First-principles data

compound & space group & case & functional & remark & Q (V_Zr mechanism, equilibrium, Zr-rich, from the most stable site) [eV] & equilibrium activation energy Q for diffusion via Zr vacancies in the C-rich limit, measured from its lowest-energy site [eV] \\
\hline
zirconium carbide ZrC & Fm$\bar{3}$m & Ag impurity, chemical potentials bounded by the elemental phases or spontaneous vacancy formation, competing compounds not considered & RPBE on r2SCAN geometries & the same calculation in r2SCAN missed its lab check; this route is in doubt & 10.23 & 7.61 \\